{"compound": "half-Heusler ScPdSb", "system": "(100)-oriented surface, terminated by half a layer of Pd over ScSb, from the bulk band edges", "method": "r2SCAN meta-GGA", "EA [eV]": 3.5}
{"compound": "CaCuF4", "space_group": "I4/mcm", "system": "(001)-oriented surface, terminated by half a layer of Cu over 2 F, from the bulk band edges", "method": "r2SCAN meta-GGA", "EA [eV]": 5.2}
{"compound": "dimagnesium silicate", "space_group": "Fd-3m", "system": "(110)-oriented surface, terminated by half a layer of MgO2 over MgSiO2, from the bulk band edges", "method": "r2SCAN meta-GGA", "EA [eV]": 0.4}
{"compound": "HgCd2S3", "space_group": "Cc", "system": "(010)-oriented surface, terminated by HgCdS2 over Cd2S2, from the bulk band edges", "method": "HSE06 hybrid DFT", "EA [eV]": 5.1}
{"compound": "Cu2O", "space_group": "Pn-3m", "system": "(111) surface, ending in O over 4 Cu, from the bulk band edges", "method": "r2SCAN meta-GGA", "EA [eV]": 4.1, "measured": "Cu2O (cuprite, Pn-3m): electron affinity = 3.1 eV (300 K, approximate value)"}
{"compound": "C5H10CuO6", "space_group": "P21", "system": "(100)-oriented surface, terminated by H (out of CuH2) over O (out of CO), H (out of HO), O (out of HO), HO, C (out of CO), O, H, CuH (out of CuH2) and H, from the bulk band edges", "method": "r²SCAN+rVV10", "EA [eV]": 4.1}
{"compound": "BaPtTeO6", "space_group": "P312", "system": "(0001) surface, ending in half a plane of Ba over 3 O, from the bulk band edges", "method": "HSE06 hybrid DFT", "EA [eV]": 0.2}
{"compound": "normal spinel magnesium thioindate", "system": "(110)-oriented surface, terminated by half a layer of S over half a layer of In, half a layer of S and MgInS2, from the bulk band edges", "method": "r2SCAN meta-GGA", "EA [eV]": 4.7}
{"compound": "KCr5S8", "space_group": "C2/m", "system": "(91-1)-oriented surface, terminated by KCr5S8 over KCr5S8, from the bulk band edges", "method": "HSE06 hybrid DFT", "EA [eV]": 3.7}
{"compound": "P2Te2O9", "space_group": "Cc", "system": "(010)-oriented surface, terminated by O over Te, from the bulk band edges", "method": "HSE06 hybrid DFT", "EA [eV]": 3.9}
{"compound": "Hf7ZrO16", "space_group": "I-4m2", "system": "(001) surface, ending in 4 O over Hf3Zr, from the bulk band edges", "method": "r2SCAN meta-GGA", "EA [eV]": 3.2}
{"compound": "stannite Cu2HgSiTe4", "space_group": "I-42m", "system": "(101)-oriented surface, terminated by half a layer of Hg over Te, from the bulk band edges", "method": "r²SCAN+rVV10", "EA [eV]": 4.2}
{"compound": "ScInO3", "space_group": "Pnma", "system": "(121)-oriented surface, terminated by O over 3 O, from the bulk band edges", "method": "r2SCAN meta-GGA", "EA [eV]": 3.2}
{"compound": "BaIn2As2", "space_group": "P2/m", "system": "(10-1)-oriented surface, terminated by half a layer of Ba over Ba, from the bulk band edges", "method": "HSE06 hybrid DFT", "EA [eV]": 1.5}
{"compound": "Ba4TiP4", "space_group": "P-43n", "system": "(110)-oriented surface, terminated by Ba over P, Ba, BaP, TiP, Ba, P (out of BaP) and BaP, from the bulk band edges", "method": "r²SCAN+rVV10", "EA [eV]": 1.2}
{"compound": "cupric fluoborate", "space_group": "C2/m", "system": "(100)-oriented surface, terminated by F over B, F and 2 F, from the bulk band edges", "method": "r²SCAN+rVV10", "EA [eV]": 8.1}
{"compound": "Ruddlesden-Popper Sr3Fe2O6", "system": "(103)-oriented surface, terminated by Sr over 2 O, from the bulk band edges", "method": "r²SCAN+U", "EA [eV]": 1.1}
{"compound": "Ba3Ta2O8", "space_group": "R-3m", "system": "(01-15)-oriented surface, terminated by O over 2 O, from the bulk band edges", "method": "r2SCAN meta-GGA", "EA [eV]": 1.3}
{"compound": "Mg2Co3O8", "space_group": "P-1", "system": "(010)-oriented surface, terminated by O over O and Mg, from the bulk band edges", "method": "HSE06 hybrid DFT", "EA [eV]": 5.1}
{"compound": "silver chromium thiophosphate", "space_group": "P2/c", "system": "(010)-oriented surface, terminated by Ag over 2 S, from the bulk band edges", "method": "r²SCAN+rVV10", "EA [eV]": 4.3}
{"compound": "MnTi2S6", "space_group": "P-3m1", "system": "(0001)-oriented surface, terminated by S over Ti, S, S and Mn, from the bulk band edges", "method": "HSE06 hybrid DFT", "EA [eV]": 5.6}
{"compound": "strontium trisulfide", "space_group": "P-421m", "system": "(100)-oriented surface, terminated by S over SrS, from the bulk band edges", "method": "HSE06 hybrid DFT", "EA [eV]": 3.7}
{"compound": "Ag2GaBSe4", "space_group": "I-4", "system": "(101) surface, ending in Ag over Se, from the bulk band edges", "method": "r2SCAN meta-GGA", "EA [eV]": 4.0}
{"compound": "MgZn7O8", "space_group": "Cm", "system": "(021)-oriented surface, terminated by MgZn3O4 over Zn4O4, from the bulk band edges", "method": "r2SCAN meta-GGA", "EA [eV]": 4.3}